DFT results

SmTl (P4/mmm) by DFT-r2SCAN → V_zz(Tl) -28.8 ×10²¹ V/m², Tl-site field-gradient asymmetry parameter 0.00
Sc3PtAu2 (P4/mmm) by DFT-r2SCAN → V_zz(Au) 0.91 ×10²¹ V/m², Au-site field-gradient asymmetry parameter 0.00, absolute value of eQV_zz/h at the gold nucleus 12.0 MHz, maximum gold nuclear quadrupole resonance (NQR) frequency 5.99 MHz
Y3Mg3AuAl2 (P-62m) by DFT-r2SCAN → V_zz(Au) 2.42 ×10²¹ V/m², Au-site field-gradient asymmetry parameter 0.00, absolute value of eQV_zz/h at the gold nucleus 32.0 MHz, maximum gold nuclear quadrupole resonance (NQR) frequency 16.0 MHz
La8CuAu2 (C2/m) by DFT-r2SCAN → V_zz(Au) 21.3 ×10²¹ V/m², Au-site field-gradient asymmetry parameter 0.34
La4Zn2S (C2/m) by DFT-r2SCAN → V_zz(Zn) -4.64 ×10²¹ V/m², Zn-site field-gradient asymmetry parameter 0.21, absolute value of eQV_zz/h at the zinc nucleus 13.7 MHz, maximum zinc nuclear quadrupole resonance (NQR) frequency 4.07 MHz, V_zz(S) 0.60 ×10²¹ V/m², S-site field-gradient asymmetry parameter 0.32
La₂NiAuZn (P2₁/m) by DFT-r2SCAN → V_zz(Au) 21.7 ×10²¹ V/m², Au-site field-gradient asymmetry parameter 0.37
ScAuAl₂ (Cmcm) by DFT-r2SCAN → V_zz(Au) 23.9 ×10²¹ V/m², Au-site field-gradient asymmetry parameter 0.18
Fe(O2)F2 (P-1) by r2SCAN+U+rVV10 → V_zz(F) -4.58 ×10²¹ V/m², F-site field-gradient asymmetry parameter 0.28
HfRh₂Pt (P4/mmm) by DFT-r2SCAN → V_zz(Hf) 1.49 ×10²¹ V/m², absolute value of eQV_zz/h at the hafnium nucleus 121 MHz, maximum hafnium nuclear quadrupole resonance (NQR) frequency 26.0 MHz, Rh-site field-gradient asymmetry parameter 0.12
AgAuF4 (I4/mcm) by DFT-r2SCAN → V_zz(Ag) 0.56 ×10²¹ V/m², V_zz(Au) -20.3 ×10²¹ V/m², Au-site field-gradient asymmetry parameter 0.04, absolute value of eQV_zz/h at the gold nucleus 268 MHz, maximum gold nuclear quadrupole resonance (NQR) frequency 134 MHz
BaPt₂Al₅ (Immm) by DFT-r2SCAN → V_zz(Pt) 3.02 ×10²¹ V/m², Pt-site field-gradient asymmetry parameter 0.15
Au₂AlBi (R3̄m) by DFT-r2SCAN → V_zz(Au) 4.25 ×10²¹ V/m², Au-site field-gradient asymmetry parameter 0.00, absolute value of eQV_zz/h at the gold nucleus 56.2 MHz, maximum gold nuclear quadrupole resonance (NQR) frequency 28.1 MHz
Ac₂MgIrO₆ (P2₁/c) by DFT-r2SCAN → V_zz(Ir) -27.3 ×10²¹ V/m², Ir-site field-gradient asymmetry parameter 0.09, absolute value of eQV_zz/h at the iridium nucleus 538 MHz, maximum iridium nuclear quadrupole resonance (NQR) frequency 269 MHz
PrPtSb (P6₃mc) by DFT-r2SCAN → V_zz(Pt) 29.2 ×10²¹ V/m², Pt-site field-gradient asymmetry parameter 0.00
Sc4FeIr (C2/c) by DFT-r2SCAN → V_zz(Ir) 12.6 ×10²¹ V/m², Ir-site field-gradient asymmetry parameter 0.67, absolute value of eQV_zz/h at the iridium nucleus 249 MHz, maximum iridium nuclear quadrupole resonance (NQR) frequency 133 MHz
Y2NiIrIn4 (Amm2) by DFT-r2SCAN → V_zz(Ir) 6.70 ×10²¹ V/m², Ir-site field-gradient asymmetry parameter 0.79
ZrPt₃ (P6₃/mmc) by DFT-r2SCAN → V_zz(Pt) 13.4 ×10²¹ V/m², Pt-site field-gradient asymmetry parameter 0.49
Ta4Nb3Au (Pmmm) by DFT-r2SCAN → V_zz(Au) 15.9 ×10²¹ V/m², Au-site field-gradient asymmetry parameter 0.39, absolute value of eQV_zz/h at the gold nucleus 211 MHz, maximum gold nuclear quadrupole resonance (NQR) frequency 108 MHz
Sc₄IrGe₈ (Pmm2) by DFT-r2SCAN → V_zz(Ir) 1.93 ×10²¹ V/m², Ir-site field-gradient asymmetry parameter 0.19, absolute value of eQV_zz/h at the iridium nucleus 38.0 MHz, maximum iridium nuclear quadrupole resonance (NQR) frequency 19.1 MHz
Pt5Cu6Au (Cmmm) by DFT-r2SCAN → V_zz(Au) 11.9 ×10²¹ V/m², Au-site field-gradient asymmetry parameter 0.18, absolute value of eQV_zz/h at the gold nucleus 158 MHz, maximum gold nuclear quadrupole resonance (NQR) frequency 79.4 MHz
CaYPtCu (Amm2) by DFT-r2SCAN → V_zz(Pt) 20.7 ×10²¹ V/m², Pt-site field-gradient asymmetry parameter 0.26
La₈PtZn₂ (C2/m) by DFT-r2SCAN → V_zz(Pt) -4.91 ×10²¹ V/m², Pt-site field-gradient asymmetry parameter 0.93
Pd8Pt2Ga (C2/m) by DFT-r2SCAN → V_zz(Pt) -4.68 ×10²¹ V/m², Pt-site field-gradient asymmetry parameter 0.01
AuGeTeO₆ (C2/c) by DFT-r2SCAN → V_zz(Au) 12.3 ×10²¹ V/m², Au-site field-gradient asymmetry parameter 0.96, absolute value of eQV_zz/h at the gold nucleus 163 MHz, maximum gold nuclear quadrupole resonance (NQR) frequency 93.5 MHz